Calculated properties

InAlNSb (space group P3m1) by r2SCAN (remark: without LO-TO splitting) → ω_max(Γ) 679 cm-1
hexagonal FeBC (space group P63mc, #186) by PET-OMat-S (machine-learned potential) (remark: without LO-TO splitting) → ω_max(Γ) 939 cm-1
tetragonal AlTa (space group P4/mmm, #123) by PBEsol (remark: without LO-TO splitting) → ω_max(Γ) 303 cm-1
HgInGaTe4 (space group I-4), +0.75% biaxial strain in the (001) plane by PBE (remark: without LO-TO splitting) → ω_max(Γ) 192 cm-1
cubic ordered K0.5Rb0.5Au (space group Fm-3m, #225), -0.8% biaxial strain in the (001) plane by PBE (remark: without LO-TO splitting) → ω_max(Γ) 96 cm-1
Na2H6SeSO10 (space group P1) by PBEsol (remark: without LO-TO splitting) → ω_max(Γ) 3406 cm-1
tetragonal PbZrBa2O6 (space group P4/mmm, #123), +2.4% biaxial strain in the (001) plane, other dimensions held by SevenNet-l3i5 (machine-learned potential) (remark: without LO-TO splitting) → ω_max(Γ) 625 cm-1
trigonal ordered Hf0.5Zr0.5O (space group P321, #150) by CHGNet 0.3.0 (machine-learned potential) (remark: without LO-TO splitting) → ω_max(Γ) 374 cm-1
trigonal ordered HgSe0.75Te0.25 (space group P3m1, #156) by LDA (remark: without LO-TO splitting) → ω_max(Γ) 182 cm-1
ferroelectric lithium tantalate (space group R3c, #161), +1.5% uniaxial strain along [11-20] by r2SCAN (remark: without LO-TO splitting) → ω_max(Γ) 915 cm-1
YCu (space group Pm-3m), on the lattice of YZn by optB86b-vdW (remark: without LO-TO splitting) → ω_max(Γ) 121 cm-1
rhombohedral ordered K0.5Na0.5I (space group R-3m, #166), +3% biaxial strain in the (0001) plane by PBEsol (remark: without LO-TO splitting) → ω_max(Γ) 141 cm-1
CdI2-type tin(IV) selenide, +1.5% shear strain between [1-100] and [11-20] by PBE+D3(BJ) (remark: without LO-TO splitting) → ω_max(Γ) 240 cm-1
rhombohedral yttrium orthoaluminate (space group R32, #155) by PBE (remark: without LO-TO splitting) → ω_max(Γ) 678 cm-1
tetragonal ZnCdMg2Se4 (space group P4mm, #99) by PBEsol (remark: without LO-TO splitting) → ω_max(Γ) 245 cm-1
cubic ordered Sc0.75In0.25N (space group Pm-3m, #221) by RPBE (remark: without LO-TO splitting) → ω_max(Γ) 507 cm-1